crystal  space group  system  theory  remark  result
ordered Mg0.25Zn0.75Se  #215  strontium-on-zinc substitution (Sr_Zn), atomically ordered alloy  r2SCAN with HSE06 band edges  -  only stable charge state 0.00 e
gas-phase proton-transfer reaction Rh(OH)2Cl + H2O → Rh(OH)3 + HCl  -  -  transition-state theory with Eckart tunneling on CCSD(T)//ωB97X-D3(BJ)  the same calculation in ωB97M-V missed its lab check on rates; its basis overbinds saddles with such heavy atoms, so the barrier is probably too low  log10 k at 100 °C (high-pressure limit, k in cm³ molecule⁻¹ s⁻¹) -21.6; log10 k at 200 °C (high-pressure limit, k in cm³ molecule⁻¹ s⁻¹) -19.8; log10 k at 300 °C (high-pressure limit, k in cm³ molecule⁻¹ s⁻¹) -18.6; log10 k at 400 °C (high-pressure limit, k in cm³ molecule⁻¹ s⁻¹) -17.7
amorphous Ga-Zn mixed oxide with a molar Ga-to-Zn ratio of 2:1  -  O atom (of a hydroxyl; neighbours Ga at 1.88 Å (which has 5 O), Zn at 1.90 Å (4 O); H at 0.989 Å; 0.99 Å from the defect) at interstitial H (charge +1; as a hydroxyl; nearest metals Ga at 2.4 Å, Zn at 2.5 Å, Zn at 2.6 Å, Ga at 2.7 Å and Ga at 3.0 Å), broadened by 1 eV, energy scale aligned to the experimental peak of ZnO  LAK with a full core hole on r2SCAN geometries  such values missed their lab check; a learned potential made the glass; includes a lasting rearrangement of the glass  onset energy of the oxygen K-edge NEXAFS spectrum at the 0.25 Mb level 533.35 eV; O K-edge XAS centroid (528–548 eV) 540.07 eV; photon energy of the 1st of 2 absorption maxima at the oxygen K edge 539.4 eV; O K-edge photoabsorption peak location (no. 2 of 2) 542.6 eV
the reaction Ir(MeCp)(chd)* → Ir(MeCp)* + chd* on Ir(211) precovered with 7.7 NH per nm²  -  1.82 nm² cell, chd: 1,3-cyclohexadiene  harmonic transition-state theory on RPBE//rev-vdW-DF2  the barrier may be far too high, as the path may not begin at the reactant's lowest pose; a lower path may have been missed; DFT didn't follow the whole path; may be too fast, as any rise to the separated fragments isn't counted  log10 of the unblocked reaction probability per gas-surface encounter at 300 °C (no blocking by the layer) -33.4
MFM capacitor at 0 V (ferroelectric: Pca21 Hf0.5Zr0.5O2 (111), both electrodes: Ir (111))  -  6 cation planes thick, ordered alloy, fcc Ir strained to fit the film, abrupt single-domain model, polarization counted from cubic fluorite, with 1/2 O removed and 1/2 N added for each outermost cation at its top interface, polarized away from the top interface  LDA on r2SCAN+rVV10 geometries  the same calculation in HSE06 missed its lab check  E_C − E_F at the interface that the polarisation points away from 1.66 eV; n-type Schottky barrier with polarisation pointing towards the interface 1.91 eV; hole barrier Φ_h at the interface with negative bound polarization charge 2.31 eV; Φ_p (P pointing toward the interface) 2.06 eV
amorphous In-Ga mixed oxide with a molar In-to-Ga ratio of 1:5  -  O atom (bonded to 1 In and 2 Ga at 1.81 to 2.22 Å), no defects, quench #6  HSE06 on r2SCAN geometries  such values missed their lab check; a learned potential made the glass  NQCC C_Q for ¹⁷O 5.39 MHz
HfO2/SiO2 on a (001)-oriented silicon substrate  -  O atom (bonded to 2 Si at 1.66 to 1.67 Å with an angle of 166°; 5.5 Å from the defect's centre; 2.8 Å into the amorphous SiO2 from the Si/SiO2 interface at the channel's lower face) at an O vacancy (charge 0; 2.6 Å into the amorphous SiO2 from the SiO2/HfO2 interface nearest the channel's lower face) in a stack  r2SCAN ΔSCF on HSE06 geometries  atoms' shifts narrowly missed their lab check; one small model of the interface  E_B(O 1s) − mean E_B(O 1s, interior of defect-free a-SiO2 on the upper channel face) 0.45 eV
CdTe (F-43m) with Cl on 3.12% of the Te sites (4.5×10²⁰ cm⁻³)  -  periodic array of neutral dopants, at the undoped r2SCAN+rVV10 lattice, no spin-orbit coupling  TASK on r2SCAN geometries  not checked against measurements  rms electron–impurity matrix element times supercell volume at momentum transfer 0.48 Å⁻¹, 1.21 eV from the band edge 56 eV Å³